* Ga-Zn-O in the amorphous phase (Ga:Zn at. ratio 1:5), O atom (bonded to 1 Ga and 3 Zn; 3.56 Å from the defect) at an O vacancy holding one H (charge -1; as H on metal; the missing O was bonded to 2 Ga and 1 Zn; nearest metals Ga at 1.4 Å, Ga at 1.6 Å, Zn at 1.7 Å, Zn at 3.2 Å and Zn at 3.3 Å): HSE06 on r2SCAN geometries (remark: such values missed their lab check; a learned potential made the glass; it may ionize in a larger cell; metals trap two of the electrons, and in HSE06 such forms are almost never as stable as charge +1) quadrupole coupling C_Q of ¹⁷O 4.05 MHz
* amorphous InGaZnO_x (In/Ga/Zn molar ratio 2/1/3), O atom (bonded to 1 In, 1 Ga and 2 Zn; 2.88 Å from the defect) at an O vacancy holding one H (charge +1; as H on metal; the missing O was bonded to 2 In and 1 Ga; nearest metals In at 2.1 Å, In at 2.3 Å, Ga at 2.7 Å, Zn at 3.0 Å and Ga at 3.2 Å): DFT (r2SCAN) (remark: such values missed their lab check; a learned potential made the glass; includes a lasting rearrangement of the glass; the sign means little, as η is near 1) quadrupole coupling C_Q of ¹⁷O -3.24 MHz, field-gradient asymmetry η 0.98
* F-43m GaSb containing 2.7×10²⁰ cm⁻³ of S_Sb defects (1.56% of Sb sites), without spin-orbit coupling, r2SCAN+rVV10 cell size and shape kept as before doping, periodically spaced neutral dopants: TASK on r2SCAN geometries (remark: not checked against measurements) number of free electrons per dopant 1
* reaction ZrF4* + Al* → ZrF3* + AlF* on Al-terminated D023-ZrAl3(110): optB88-vdW//rev-vdW-DF2 (remark: the same calculation in rev-vdW-DF2 missed its lab check; the saddle is only one stage's, and another may be higher; DFT didn't follow the whole path) activation barrier from the separately adsorbed reactants 1.26 eV
* amorphous InGaZnO_x (In/Ga/Zn molar ratio 1/3/6), O atom (bonded to 1 Ga and 3 Zn; 3.45 Å from the defect) at an O vacancy (charge 0; the missing O was bonded to 4 Zn; nearest metals Zn at 1.6 Å, Zn at 1.8 Å, Zn at 1.8 Å, Zn at 2.9 Å and Zn at 3.1 Å): HSE06 on r2SCAN geometries (remark: such values missed their lab check; a learned potential made the glass) quadrupole coupling C_Q of ¹⁷O 3.24 MHz
* rutile tin dioxide (space group P42/mnm), P_O center: r2SCAN with HSE06 band edges (remark: a further charge may be stable; this method missed its lab check) highest stable charge 7 e
* hydroxyl-terminated α-Al2O3(0001) at a bridging OH coverage of 15.3 nm⁻², C atom (in C4H10AlO2; bonded to 3 H and O) of the adsorbed product of the step O-AlMe(OiPr)* + H2O2 → O-Al(OMe)(OiPr)* + H2O (earlier: AlMe2(OiPr) monomer binds at O-H and loses Me as CH4), surface coverage 0.73 nm⁻²: PBEsol ΔSCF on r2SCAN+rVV10 geometries (remark: not checked against measurements; the product may have lower forms) core-level C 1s binding-energy shift (relative to C bonded to 3 H and Al in gaseous AlMe2(OiPr)) 0.50 eV
* Ir(hfac)(CO)2* → Ir(CF3C(O)CC(CF3)O)(CO)2* + H* step on an iridium(111) surface precovered with 5.6 CO per nm², 1.61 nm² cell, hfac: hexafluoroacetylacetonate: RPBE//rev-vdW-DF2 (remark: the reactant is unbound in this method, so this means little) activation barrier from the adsorbed reactant 0.74 eV
* bare buckled-dimer Ge(100)-p(2×2) surface, band of the antisymmetric C-H stretch of CH3 bonded to Si (6 modes per cell) at the reacting site after the step SiMe3(NMe2) → SiMe3* + NMe2*, 1.3 nm² per periodic cell: r2SCAN+rVV10 (remark: the product may have lower forms) mean length of the stretching bonds 1.094 Å, Cartesian force constant between the bond's two atoms (along the bond) 30.0 eV/Å²
* Ga-Zn-O in the amorphous phase (Ga:Zn at. ratio 2:1), O atom (bonded to 2 Ga and 1 Zn; 2.65 Å from the defect) at an O vacancy holding one H (charge -1; as H on metal; the missing O was bonded to 3 Ga; nearest metals Ga at 1.5 Å, Ga at 1.7 Å, Ga at 2.1 Å, Zn at 3.6 Å and Ga at 3.6 Å): LAK on r2SCAN geometries (remark: such values missed their lab check; a learned potential made the glass; metals trap two of the electrons) quadrupole coupling C_Q of ¹⁷O 5.00 MHz
* hexagonal lanthanum oxide, F_O-V_La, charge -3, spin 1/2, on the O site with 4 La at a mean 2.39 Å, about Cs symmetry, nucleus: La with 7 O at 2.37 to 2.80 Å, 3.86 Å from the atom with the most spin: hybrid DFT (HSE06) net spin on the atom (in its Voronoi cell) 0.076 electrons, net p spin on the atom (in its PAW sphere) 0.003 electrons, net d spin on the atom (in its PAW sphere) 0.033 electrons, net f spin on the atom (in its PAW sphere) 0.009 electrons
* SiO2 on the polar faces of Al0.25Ga0.75N, Ga dangling bond (backed by three N) with added F (charge 0; 0.2 Å into the Al0.25Ga0.75N from the interface at the metal face (0001) of Al0.25Ga0.75N; nearest its centre are F at 1.0 Å, Ga at 1.0 Å and N at 2.0 Å) in a stack: PBEsol on HSE06 geometries (remark: atoms' shifts narrowly missed their lab check; one small model of the interface) initial-state O 1s binding-energy shift caused by the defect (one atom 2.9 Å from the defect's centre) -0.14 eV, initial-state N 1s binding-energy shift caused by the defect (one atom 3.0 Å from the defect's centre) -0.37 eV, initial-state O 1s binding-energy shift caused by the defect (one atom 3.3 Å from the defect's centre) -0.09 eV, initial-state Ga 2p binding-energy shift caused by the defect (one atom 3.3 Å from the defect's centre) -0.06 eV, initial-state Ga 2p binding-energy shift caused by the defect (one atom 3.4 Å from the defect's centre) 0.02 eV, initial-state O 1s binding-energy shift caused by the defect (one atom 3.5 Å from the defect's centre) -0.15 eV
* Si-Si cleavage by HF2⁻(aq) in SiGe modeled as the Si(OH)3-Si(SiH3)(GeH3)2 cluster, associative attack at 1 molar etchant, with 3 more water molecules included explicitly: ωB97M-V/C-PCM//B3LYP-D4 (remark: this method missed its lab check) Gibbs energy of the reactant complex relative to the separated reactants (25 °C) 11.0 kJ/mol, Gibbs energy of the first transition state relative to the separated reactants (Si-F forms, 25 °C) 53.2 kJ/mol, Gibbs energy of the first intermediate relative to the separated reactants (adduct, 25 °C) 27.6 kJ/mol, Gibbs energy of the second transition state relative to the separated reactants (Si-Si breaks, 25 °C) 35.5 kJ/mol, Gibbs energy of the second intermediate relative to the separated reactants (with the bond broken and a new group on the center, 25 °C) -0.3 kJ/mol, Gibbs energy of the third transition state relative to the separated reactants (H transfer, 25 °C) 17.2 kJ/mol
* solution-phase oxidation by HO2⁻ of the Si–Ge linkage in SiH2(GeH3)–GeH3 (a cluster mimicking SiGe, with water as solvent), multistep oxidation in 1 M etchant with 2 extra explicit solvent waters: r2SCAN-D4/SMD//B3LYP-D4 (remark: this method missed its lab check; ωB97M-V's barriers for Ge and SiGe are far above those from measured etch rates) Gibbs energy barrier at 25 °C (largest rise from the reactants or any minimum reached first) 32.6 kJ/mol, log10 of the Eyring rate per bond in s⁻¹ (25 °C, 1 mol/L of etchant) 7.1
* SiH3Cl adsorbed on Si-terminated Mo3Si(110) precovered with 5.9 I per nm², 1.35 nm² cell: r2SCAN+rVV10//rev-vdW-DF2 (remark: the same calculation in rev-vdW-DF2 missed its lab check on clean surfaces) adsorption energy (negative if bound) -0.24 eV
* hydrogenated amorphous silicon carbonitride (SiCN:H) with 21% H (modelled as Si46N32C26H28), reaction Si-N + H2 → Si-H + H-N of one molecule with one Si-N bond, at one 1.87 Å bond picked for a low transition state, with the attacked Si bonded to 3 N and 1 C, and the leaving N to 3 Si at angles of 108° and 133° to the bond, in the product: r2SCAN+rVV10 (remark: the glass is a bond-switching model) Bader charge of the attacked Si 2.91 e, Bader charge of the leaving N -2.00 e, Bader charge of the molecule's attacking H -0.68 e, Bader charge of the transferred H 0.44 e
* magnesium aluminate spinel (space group Fd-3m), Ti_i center, best-case growth conditions for incorporation, μ_Ti = -0.44 eV with the elemental standard state as zero: r2SCAN with HSE06 band edges (remark: a lower state may be missing; not checked against measurements) formation energy with Fermi level at valence band top (charge +2) -3.67 eV, formation energy with Fermi level at valence band top (charge +1) 2.52 eV, formation energy with Fermi level at valence band top (charge 0) 9.44 eV, formation energy with Fermi level at valence band top (charge -1) 16.87 eV, formation energy with Fermi level at valence band top (charge -2) 24.02 eV, formation energy with Fermi level at valence band top (charge -3) 31.93 eV
* silicon, N_i-O_i, spin magnetic moments of 1 and 0 μB in charge states 0 and -1, respectively: hybrid DFT (HSE06) (remark: one charge is never the lowest (negative U); such values missed their lab check) relaxation energy (charge 0, from the geometry of charge -1) 0.23 eV, Huang Rhys factor (charge 0, from the geometry of charge -1) 12, effective phonon energy (charge 0, along the 0/-1 configuration coordinate) 20 meV, relaxation energy (charge -1, from the geometry of charge 0) 0.19 eV, Huang Rhys factor (charge -1, from the geometry of charge 0) 9.4, effective phonon energy (charge -1, along the 0/-1 configuration coordinate) 21 meV
* hafnium diboride (space group P6/mmm), vacancy-mediated titanium diffusion, substitutional on the Hf site, paired with V_Hf: DFT (r2SCAN) (remark: not checked against measurements; activation energies built on it missed their lab check) migration barrier (within the (001) plane) 6.30 eV, upper bound on the migration barrier (in all three dimensions) 8.93 eV, top of the highest hop in which the guest moves (above the lowest guest-vacancy pair) 5.67 eV
* In-Ga-O in the amorphous phase (In:Ga at. ratio 1:5), O atom (bonded to 1 In and 3 Ga; to 1 In and 2 Ga without the defect; 2.97 Å from the defect) at interstitial H (charge -1; as a hydroxyl; nearest metals Ga at 2.3 Å, Ga at 2.5 Å, Ga at 2.6 Å, Ga at 2.7 Å and Ga at 2.9 Å): LAK on r2SCAN geometries (remark: such values missed their lab check; a learned potential made the glass; metals trap two of the electrons, and in HSE06 such forms are almost never as stable as charge +1; includes a lasting rearrangement of the glass) quadrupole coupling C_Q of ¹⁷O 3.72 MHz
* an O vacancy near the interface of Al2O3 on Ge(001), 6.0 Å into the amorphous Al2O3 from interface 1, the upper (001) face of Ge against Al2O3, at a site bonded to 3 Al: hybrid DFT (HSE06) (remark: one site in one model; one charge is only metastable; includes a wider rearrangement of the stack; this method missed its lab check) transition level above valence band of Ge (+1/0) 1.31 eV, transition level below conduction band of Ge (+1/0) -0.64 eV, transition level above valence band of amorphous Al2O3 (+1/0) 3.57 eV, transition level below conduction band of amorphous Al2O3 (+1/0) 1.86 eV
* rutile (titanium dioxide), Pd_Ti center, spin magnetic moments of 2 and 1 μB in charge states +2 and +1, respectively: HISS (remark: the same atoms are lower as another defect; depends on the cell's size; from an extrapolated curve; such values missed their lab check) relaxation energy (charge +2, from the geometry of charge +1) 1.24 eV, Huang Rhys factor (charge +2, from the geometry of charge +1) 31
* SiH3CH3 at Si-terminated WSi2(112) (tetragonal polymorph) precovered by 4.8 CH3 per nm², slab cell with a surface area of 1.24 nm²: rev-vdW-DF2 net Bader charge on the adsorbate 0.00 e, work function change on adsorption -0.09 eV, highest harmonic wavenumber of the adsorbate 3029 cm-1
* 1L MoS2 with a top-layer S vacancy concentration of 1/16, etch step SF4(g) → F (on 3 Mo) + SF3 (near the surface, with no covalent bond to it) (SF4 breaking its S-F bond), A_cell = 1.40 nm²: r2SCAN+rVV10 change in the cell's outward dipole (at the transition state, from the surface before the step) 0.39 e Å
* wurtzite beryllium oxide, vacancy-assisted diffusion of substitutional sodium on beryllium sites, path: the lowest for long-range travel within one plane, charge -3: DFT (r2SCAN) (remark: the pair may not be bound; a rival form or path lies close; not checked against measurements) migration barrier at a hydrostatic volume change of -1.5% 1.956 eV, migration barrier at a hydrostatic volume change of +1.5% 1.868 eV, migration barrier at -2% biaxial strain in the (001) plane 2.111 eV, migration barrier at +2% biaxial strain in the (001) plane 1.716 eV, migration barrier at -1% strain under uniaxial stress along [100] in the most favourable orientation 1.910 eV, migration barrier at +1% strain under uniaxial stress along [100] in the most favourable orientation 1.825 eV
* added Ir atom in a-Sc2O3, in the 0 charge state, mean over the most stable site of each cell: HSE06 on r2SCAN geometries (remark: not checked against measurements; a learned potential made the glass) solution energy (against a free Ir atom) -2.90 eV
* breakdown of RhCl(PF3)2* into RhCl(PF3)* and PF3* on an Rh(111) surface carrying a preadsorbed B layer of 23.5 atoms per nm², surface cell area 1.57 nm²: r2SCAN+rVV10//rev-vdW-DF2 (remark: the same calculation in rev-vdW-DF2 missed its lab check on clean surfaces' barriers; the surface itself rearranges; a bond is so stretched that an adsorbate may be little more than its pieces; the layer rearranges into a higher form than its reference, and a lower one may exist; it may split as it lands; the layer has a lower arrangement that the search missed; the barrier may be far too high, as the path may not begin at the reactant's lowest pose; the search may have missed a lower arrangement of the layer; the slab's lower magnetic state isn't used) activation barrier from the adsorbed reactant 1.23 eV
* H3PO4 attack on a Sn(OH)F2-OSn(OH)3 cluster representing SnO2 with Sn–O bond rupture in aqueous medium, plus 3 explicit H2O, etchant conc. 1 M, route beginning with attachment of the incoming group to the metal: LC-ωPBE-D3(BJ)/SMD//B3LYP-D4 (remark: this method missed its lab check; includes the metal's uptake of water; the metal may hold too few waters; forms with a further bridge, which can be much lower, were left out) Gibbs energy of the reactant complex relative to the separated reactants (25 °C) -120.4 kJ/mol, Gibbs energy of the first transition state relative to the separated reactants (Sn-O forms, 25 °C) -105.2 kJ/mol, Gibbs energy of the intermediate relative to the separated reactants (with the bond whole and a new group other than water on the metal, 25 °C) -157.2 kJ/mol, Gibbs energy of the product complex relative to the separated reactants (25 °C) -135.9 kJ/mol
* α-cristobalite SiO2(101) with a single-silanol density of 4.9 nm⁻², band of the Ga-O stretch of OH bonded to Ga (one mode per cell) at the reacting site after the step Ga-O-H* + HfCl4 → Ga-O-HfCl3* + HCl (earlier: GaMe3 binds at O-H and loses Me as CH4, then H2O replaces the grafted group's Me with OH, releasing CH4 (twice)), 1.6 nm² per periodic cell: DFT (PBEsol) (remark: such values missed their lab check in r2SCAN+rVV10; another conformer than in r2SCAN+rVV10; the product may have lower forms; less sure, as it couples to atoms that were held) harmonic wavenumber 649 cm-1
* substoichiometric polar Pca2_1 Hf0.5Zr0.5O2 with uncompensated oxygen vacancies occupying 1.56% of the O sublattice, 0% biaxially strained (001) film, disorder represented by a single Hf16Zr16O63 SQS, concerted polarization flip along the tetragonal pathway: HSE06 on r2SCAN+rVV10 geometries (remark: not checked against measurements) switching barrier 60.2 meV per formula unit
* interstitial O near the interface of Al2O3 on cation-terminated In0.5Ga0.5As(001), 0.7 Å into the In0.5Ga0.5As from interface 2, the lower cation-terminated (001) face of In0.5Ga0.5As against Al2O3, bonded to 1 As + 1 In at charge +2, bonded to 1 Al + 1 Ga + 1 In at charge -2: hybrid DFT (HSE06) (remark: one site in one model; one charge is only metastable; this method missed its lab check; includes rebonding) vertical level above valence band of In0.5Ga0.5As (charge +1 to 0) 0.55 eV, relaxation energy after the vertical transition (charge +1 to 0) 1.00 eV, mass-weighted displacement ΔQ between the charge states (+1/0) 14.1 amu^½ Å
* tetragonal germanium dioxide, Au_Ge center, spin magnetic moments of 1 and 2 μB in charge states 0 and -1, respectively: HISS (remark: such values missed their lab check) vertical emission energy if radiative (electron capture at charge 0) 0.55 eV, vertical photoionization energy (electron release from charge -1) 3.14 eV, vertical emission energy if radiative (hole capture at charge -1) 1.89 eV, vertical photoionization energy (hole release from charge 0) 4.49 eV